low-density non-crystalline InGaZnO4 (mass density 5.53 g/cm³), In atom (bonded to 5 O; to 6 O without the defect; 3.89 Å from the defect) at an O vacancy holding two H (charge 0; as two H on metals; the missing O was bonded to 1 In, 1 Ga and 1 Zn; nearest metals Zn at 2.6 Å, In at 2.6 Å, Ga at 2.7 Å, Zn at 2.9 Å and Zn at 3.2 Å) / r²SCAN (remark: such values missed their lab check, which had only other elements; a learned potential made the glass) / ¹¹⁵In quadrupolar coupling constant C_Q 344 MHz / asymmetry parameter η of the electric field gradient tensor 0.22
amorphous oxide with a metal composition of In:Ga:Zn = 2:1:1, In atom (bonded to 5 O; 2.94 Å from the defect) at an O vacancy holding two H (charge +2; as one H on metal and a hydroxyl; the missing O was bonded to 1 In, 1 Ga and 1 Zn; nearest metals Ga at 1.8 Å, Zn at 2.1 Å, In at 2.1 Å, Ga at 3.0 Å and Zn at 3.6 Å) / r²SCAN (remark: such values missed their lab check, which had only other elements; a learned potential made the glass; includes a lasting rearrangement of the glass) / ¹¹⁵In quadrupolar coupling constant C_Q -245 MHz / asymmetry parameter η of the electric field gradient tensor 0.61
amorphous oxide with a metal composition of In:Ga:Zn = 5:1:6, In atom (bonded to 5 O at 2.08 to 2.29 Å) (the lower in coupling of 2 such), defect-free, quenched sample 1 / r²SCAN (remark: such values missed their lab check, which had only other elements; a learned potential made the glass) / ¹¹⁵In quadrupolar coupling constant C_Q -184 MHz / asymmetry parameter η of the electric field gradient tensor 0.45
amorphous oxide with a metal composition of In:Ga:Zn = 3:1:2, In atom (bonded to 5 O; 3.17 Å from the defect) at an O vacancy (charge +2; the missing O was bonded to 2 In and 2 Zn; nearest metals Zn at 2.1 Å, In at 2.4 Å, In at 2.5 Å, Zn at 2.5 Å and In at 3.2 Å) / HSE06 on r2SCAN geometries (remark: such values missed their lab check, which had only other elements; a learned potential made the glass) / ¹¹⁵In quadrupolar coupling constant C_Q -343 MHz